| Crystal | Case | Functional | Remark | Log10 of the prefactor of the reaction from the adsorbed state in s⁻¹ (250 °C) | Log10 of the rate constant of the reaction from the adsorbed state in s⁻¹ (250 °C) |
|---|---|---|---|---|---|
| a-HfO2 slab with 6.7 surface OH per nm² | reaction HfCl4 → HfCl3* + Cl* at a full inhibitor layer of FC6H4NH2 (bound by FC6H4NH2 + OH* → C6H5NF* + H2O; 3.3 per nm²), 1.19 nm² cell, gas at 10 Pa | transition-state theory on r2SCAN+rVV10 | not checked against measurements; from a constrained structure, not a true saddle; one patch of a glass that a learned potential made; the top may be a constrained point on the way into the layer; the top of the way in, as none of the reaction's own was located; with estimated vibrations | 13.5 | 4.4 |
| bare TiN(100) | reaction Ru(cymene)(chd) → Ru(chd)* + cymene* (Ru(cymene)(chd) = (1,3-cyclohexadiene)(p-cymene)ruthenium) at a full inhibitor layer of butanethiol (bound by BuSH → C4H9S* + ½ H2; 5.6 per nm²), 1.78 nm² cell, gas at 10 Pa | transition-state theory on r2SCAN+rVV10 | not checked against measurements; a structure isn't fully relaxed; a surface atom is drawn up, over an unknown barrier; from a constrained structure, not a true saddle; its electronic state is in doubt; the reference layer relaxed to a lower form; the top may be a constrained point on the way into the layer; with estimated vibrations | 12.6 | -69.9 |
| bare Cu(111) surface | reaction [C4H3S]* + HfCp(NMe2)3 → NMe2* + [C4H3S]Hf(C5H5)(NMe2)2* (HfCp(NMe2)3 = (cyclopentadienyl)tris(dimethylamido)hafnium) at a full inhibitor layer of thiophene (bound by thiophene → C4H3S* + ½ H2; 4.7 per nm²), 1.48 nm² cell, gas at 10 Pa | transition-state theory on r2SCAN+rVV10 | not checked against measurements; a structure isn't fully relaxed; from a constrained structure, not a true saddle; with estimated vibrations | 12.7 | -25.5 |
| bare Ru(0001) surface | reaction Ru(tmm)(CO)3 → C7H5O3Ru* + H* (by C-H scission; Ru(tmm)(CO)3 = tricarbonyl(trimethylenemethane)ruthenium) at a full inhibitor layer of acetone (bound by acetone → C3H5O* + ½ H2; 4.4 per nm²), less one molecule per cell,, 1.57 nm² cell, gas at 10 Pa | transition-state theory on r2SCAN+rVV10 | not checked against measurements; a lower path may exist; an unconfirmed saddle; the inhibitors move aside, over an unknown barrier; with estimated vibrations | 12.5 | 7.0 |
| bare W(110) surface | reaction [C4H7O]* + Mo(cht)(CO)3 → [C4H7O]Mo(cht)(CO)2* + CO (Mo(cht)(CO)3 = tricarbonyl(cycloheptatriene)molybdenum) at a full inhibitor layer of butanal (bound by butanal → C4H7O* + ½ H2; 4.0 per nm²), 1.48 nm² cell, gas at 10 Pa | transition-state theory on r2SCAN+rVV10 | not checked against measurements; a spectator ligand has slipped on or left its metal; an unconfirmed saddle; the top may be a constrained point on the way into the layer; with estimated vibrations | 9.4 | -8.9 |